First-principles data

## trigonal PdAcBr in P-3m1
r²SCAN+SOC results
hole-band spin splitting: 0.00 meV
spin-splitting parameter α of the valence band: 0.00 eV Å
CB spin splitting: 0.00 meV
spin-splitting coefficient αCB: 0.00 eV Å